Crystal & Case & Functional & Remark & Result \\
\hline
Si(100)-(2×1):Cl with one Cl per dimer atom & reaction MoO2Cl2 → MoOCl* + O* + Cl* (in which further bonds part too, opening one of the surface's Si-Si bonds, with one of its O inserted into a bond of the surface), in-plane cell area 1.18 nm² & optB88-vdW//r2SCAN+rVV10 & r2SCAN+rVV10 missed its lab check on barriers; a lower path may exist; a structure isn't fully relaxed; its electronic state is in doubt; other bonds change too; the saddle may be that of another motion & energy barrier with respect to the adsorbed state 1.63 eV; apparent barrier (transition state vs. separated reactants) 1.24 eV; largest barrier from a minimum on the path itself 1.69 eV \\
hydroxylated (0001) surface of α-quartz SiO$_2$ with 9.7 geminal silanol groups nm⁻² & etch step (*O)2SiF2 + HCl(g) → (*O)SiClF2 + *OH (HCl breaking the Si-O back bond), 1.44 nm² slab cell & ωB97M-V//r2SCAN+rVV10 with a CCSD(T) cluster correction & r2SCAN+rVV10 missed its lab check on barriers; a higher saddle may lie on the way; the saddle covers only a later part of the step & reaction barrier with respect to the adsorbed reactant 1.83 eV; energy of the transition state relative to the isolated reactants 1.35 eV \\